| crystal | symmetry | system | experiment | method | remark | result |
|---|---|---|---|---|---|---|
| ordered Si0.1Ge0.9 | Imm2, No. 44 | - | - | GFN1-xTB (tight binding) | - | compression modulus 69 GPa |
| Zr4Cr3N7 | C2/m, No. 12 | uniaxial ε_[100] = -3%, ε⊥ = 0 | - | MACE-MPA-0 (machine-learned potential) | - | energy relative to the unstrained structure 14.35 meV atom⁻¹; uniaxial stress σ (positive in tension) -15.20 GPa |
| BaNiSnTe4 | I-4, No. 82 | (001) plane strained biaxially by +1.5% | - | PBE | - | mean density of states in a window of roughly ±0.2 eV centred on EF 0.411 states/eV per atom; energy relative to the unstrained structure 1.511 meV atom⁻¹; mean in-plane stress σ∥ (positive = tensile) 0.551 GPa |
| antifluorite Na2O | - | - | - | r²SCAN | - | theoretical energy gap 2.6 eV |
| Ti2Rh5Ni2Al5 | P4mm, No. 99 | - | - | PBEsol | - | theoretical energy gap 0.0 eV |
| Pt3S2Se4 | Cm, No. 8 | +1% axial strain in the [001] direction | - | GFN1-xTB (tight binding) | doubtful: it relaxed to a cell whose proportions differ from the given one's by over 8% | mean density of states in a window of roughly ±0.2 eV centred on EF 0.074 states/eV per atom; energy relative to the unstrained structure 0.019 meV atom⁻¹; uniaxial stress σ (positive in tension) 0.038 GPa |
| MgZn5O6 | Cm, No. 8 | +2.4% axial strain in the [001] direction | - | PBE | - | me* 0.18 m_e |
| Mg2GeSiO6 | R3, No. 146 | [11-20], [0001] shear strain component = +4.5% | - | PBE | - | average distance from each atom to its closest neighbor 1.858 Å; minimum first-shell distance around O 1.783 Å; distance from O to its farthest first-shell neighbor 2.283 Å |
| NiO | - | nanosheet, isotropic in-plane strain of -0.75% | - | LDA | - | E_vac − EF 5.4 eV |
| cubic LaAlO3 | Pm-3m, No. 221 | - | LaAlO3 (perovskite): band gap = 5.6 eV (d-state bandgap) | PBE0@PBE | - | theoretical energy gap 5.8 eV |
| Pb2Zn2SeSTe2 | P3m1, No. 156 | - | - | PBEsol | - | me* 0.31 m_e |
| Al4PAs2Sb | Pm, No. 6 | +0.8% axial strain in the [001] direction | - | LDA | doubtful | hole effective mass (harmonic mean over directions) 0.364 m_e |
| MoCSi | I4mm, No. 107 | (001) plane strained biaxially by -1.6% | - | PBE | - | volume per atom 12 Å³/atom |
| NbTa2ReSe8 | P3m1, No. 156 | - | - | rev-vdW-DF2 | - | mean density of states in a window of roughly ±0.4 eV centred on EF 0.678 states/eV per atom |
| Bi2MnFeO6 | R3, No. 146 | (0001) plane strained biaxially by -1% | - | PBEsol | - | (0001) out-of-plane strain 1.296 % |
| Ru2Ni2SiGe3 | Pm, No. 6 | - | - | PET-OMat-S (machine-learned potential) | - | compression modulus 164 GPa |
| GeBi3SbTe7 | P3m1, No. 156 | - | - | rev-vdW-DF2 | - | me* 0.12 m_e |
| RuNi2Cu2 | I4/mmm, No. 139 | - | - | PET-OMat-S (machine-learned potential) | - | volume per atom 12 Å³/atom |
| TiWO5 | Pmn2_1, No. 31 | - | - | WC | - | volume per atom 13 Å³/atom |
| SiO2 | Pna2_1, No. 33 | - | - | PBE+D3(BJ) | doubtful | hole effective mass (harmonic mean over directions) 2.323 m_e |
| Ti2NbMoS8 | C2/m, No. 12 | (100) plane strained biaxially by +1% | - | PBE | - | mean density of states in a window of roughly ±0.4 eV centred on EF 0.473 states/eV per atom |
| Co2Ge | Pnma | - | - | PBE | - | net magnetic moment μ 0.4 μB per atom |
| NiAl5 | C2/m | - | - | r²SCAN | - | volume per atom 14 Å³/atom |
| In5AlN6 | P-4m2, No. 115 | (001) plane strained biaxially by +0.75% | - | PET-OMAD-S (machine-learned potential) | - | energy relative to the unstrained structure 0.724 meV atom⁻¹; mean in-plane stress σ∥ (positive = tensile) 1.055 GPa |
| LaInO3 | R-3c | +2% uniaxial strain along [0001] | - | RPBE | - | theoretical energy gap 3.1 eV |
| TaVO5 | P2/m, No. 10 | - | - | r2SCAN0 | - | theoretical minimum vertical band gap 3.216 eV |
| AuAgSn8 | C222, No. 21 | (001) plane strained biaxially by -0.75% | - | SevenNet-l3i5 (machine-learned potential) | - | volume per atom 26 Å³/atom |
| Pb2Si6C5Ge3 | P3m1, No. 156 | - | - | GFN1-xTB (tight binding) | - | volume per atom 17 Å³/atom |
| CsLuTi2O6 | Amm2, No. 38 | at 1.5 GPa | - | AM05 | - | theoretical energy gap 2.3 eV |
| Li2ZrMoO6 | R3 | - | - | HSE06@PBE | - | theoretical minimum vertical band gap 4.549 eV |
| ordered Ga0.5Al0.5N | P3m1, No. 156 | P3m1 ordered phase, 12% dissimilar pairs | - | PBE | - | energy difference ΔE with respect to the P3m1 arrangement having 25% dissimilar-atom pairs -0.710 meV atom⁻¹ |
| CrNi4 | I4/m, No. 87 | fixed NbNi4 cell | - | LDA | - | net magnetic moment μ 0.0 μB per atom |